Simulation summary

Compound; Space group; Case; Functional; Remark; Result
Ge8Si5C3; Cm; neutral Ge_C defect (site 1 of 3), periodic cell with 48 atoms; HSE12s; -; electronic density of states near the Fermi level (within about 0.4 eV) 0.049 states/eV per atom
Sr-Mg-Sn compound Sr2Mg6Sn3; P31m; neutral Sn_Mg defect (10-fold site), periodic cell with 33 atoms; HSE06; -; electronic density of states near the Fermi level (within about 0.4 eV) 0.244 states/eV per atom
BaMg2AuSi (barium magnesium gold silicide); Fmm2; -; HSE06; -; electronic density of states near the Fermi level (within about 0.4 eV) 0.346 states/eV per atom
Ag-Cu compound Ag4Cu; I4/mmm; -; r²SCAN+SOC; -; electronic density of states near the Fermi level (within about 0.4 eV) 0.252 states/eV per atom
NpCo2Si2; I4/mmm; -; PBEsol; not the ground state; "electronic density of states near the Fermi level (within about 0.4 eV) 1.671 states/eV per atom; spin polarisation of the electronic states near the Fermi level 61.44 %; maximum local spin moment 3.140 μ_B"
Ba2LaTi3O9; P2/m; -; r²SCAN; -; electronic density of states near the Fermi level (within about 0.4 eV) 0.232 states/eV per atom
Sc-Ti-Ga compound ScTi2Ga4; I4/mmm; neutral V_Ga defect, periodic cell with 28 atoms; PBEsol; -; electronic density of states near the Fermi level (within about 0.4 eV) 0.844 states/eV per atom
SnGe11; C222; neutral Ge vacancy (site 5 of 5), 24-atom cell; WC; -; electronic density of states near the Fermi level (within about 0.4 eV) 0.232 states/eV per atom
V-Co compound V3Co13; Amm2; -; r²SCAN; doubtful; "electronic density of states near the Fermi level (within about 0.4 eV) 0.875 states/eV per atom; spin polarisation of the electronic states near the Fermi level -38.34 %; maximum local spin moment 1.933 μ_B"
Sc3HfPt12; P4/mmm; neutral Sc vacancy (site 1 of 2), 32-atom cell; r²SCAN; -; electronic density of states near the Fermi level (within about 0.4 eV) 0.638 states/eV per atom
Sr-Zn-Al compound SrZn2Al6; P4/mmm; -; PBEsol+SOC; -; electronic density of states near the Fermi level (within about 0.4 eV) 0.416 states/eV per atom
Sn2Si5C6Ge; R3m; B_C defect (site 6 of 6), B doping level: 5.56%; PBEsol; -; electronic density of states near the Fermi level (within about 0.4 eV) 0.102 states/eV per atom
Ag-Cu compound Ag2Cu; P4/nmm; Pd_Ag defect (13-fold site), 1 of 16 replaced; HSE06; -; electronic density of states near the Fermi level (within about 0.4 eV) 0.239 states/eV per atom
Co-Ni-Cu compound Co3Ni4Cu; P4mm; Pt_Ni defect (next to 4 Cu and 8 Ni), Pt doping level: 25%; r²SCAN; -; "electronic density of states near the Fermi level (within about 0.4 eV) 0.964 states/eV per atom; spin polarisation of the electronic states near the Fermi level -67.15 %; total spin moment per cell 8.089 μ_B; maximum local spin moment 2.042 μ_B"
Sr-Mg-Ga-Sn compound Sr2MgGa3Sn4; P-4m2; -; HSE06; -; electronic density of states near the Fermi level (within about 0.4 eV) 0.288 states/eV per atom
CdSb2 (cadmium antimonide); P-3m1; P_Sb defect, 1 of 18 replaced; LDA; -; electronic density of states near the Fermi level (within about 0.4 eV) 0.424 states/eV per atom